Computed values

GeAsSe (space group Pnna), Te on Se's site by r²SCAN+rVV10 (remark: this charge state isn't settled) → distance between Te and its nearest neighbor Ge in the -2 charge state 2.56 angstrom, off-center distance of the Te dopant, charge state -2 0.18 angstrom